First-principles data

With r²SCAN, we obtain for interstitial O in Gd2Mo3O12 (Pba2) a binding energy of one added O atom of -1.16 eV, a volume that one added O atom takes up of 3.7 Å³ and a change of the cell's net moment with one O atom added of 0.00 μB.

With r²SCAN, we obtain for an interstitial O atom in orthorhombic Co5 Fe6 Mn1 (Cmmm, #65) a binding energy of one added O atom of 0.82 eV, a volume that one added O atom takes up of 9.5 Å³ and a change of the cell's net moment with one O atom added of 0.86 μB.

Calculations on an interstitial O atom in cubic Hf1 N4 Ti3 (Pm-3m, #221) with r²SCAN yield a binding energy of one added O atom of -0.50 eV, a volume that one added O atom takes up of 12.7 Å³ and a change of the cell's net moment with one O atom added of 0.00 μB.

Calculations on an interstitial O atom in tetragonal Nb4N3 with r²SCAN yield a binding energy of one added O atom of 2.47 eV, a volume that one added O atom takes up of 4.3 Å³ and a change of the cell's net moment with one O atom added of 0.00 μB.